First-principles data

We ran HSE06 on Pb substituting for Ga in TiNbGaAl (Pmmm) (1 in 8) and found that its DOS within ~0.4 eV of E_F is 0.414 states/eV per atom. We ran HSE06 on C replacing N (CN) (site 2 of 4) in rhombohedral Ga₅N₄As (R3m) (substituted fraction x = 1/16) and found that its DOS within ~0.4 eV of E_F is 0.048 states/eV per atom. When trigonal PtTiNb₂S₈ (P3m1) is calculated with BEEF-vdW, the DOS within ~0.4 eV of E_F is 0.394 states/eV per atom. When rhombohedral MoAl₅ (R32) is calculated with HISS, the DOS within ~0.4 eV of E_F is 0.228 states/eV per atom. When As replacing Si (AsSi) (3-fold site) in orthorhombic ZrPtSi₂ (Cmcm) (substituted fraction x = 1/36) is calculated with LDA, the DOS within ~0.4 eV of E_F is 0.262 states/eV per atom. We ran TM on orthorhombic WAu₅Zn₂ (Fmmm) and found that its DOS within ~0.4 eV of E_F is 0.460 states/eV per atom. We ran r²SCAN on orthorhombic LaCuGa₃ (Fmm2) and found that its DOS within ~0.4 eV of E_F is 0.309 states/eV per atom, its Voigt–Reuss–Hill shear modulus is 50.65 GPa, its E_Hill is 127.0 GPa, its Poisson's ratio (Voigt–Reuss–Hill average) is 0.254, its polycrystalline longitudinal elastic wave velocity v_l is 4.629 km s⁻¹ and its polycrystalline shear wave velocity is 2.657 km s⁻¹. When orthorhombic BaAg₂VS₄ (I222) is calculated with PBEsol, the DOS within ~0.4 eV of E_F is 0.330 states/eV per atom, the electron spin polarization in an energy window around E_F is 87.23 % and the maximum local spin moment is 0.907 Bohr magnetons.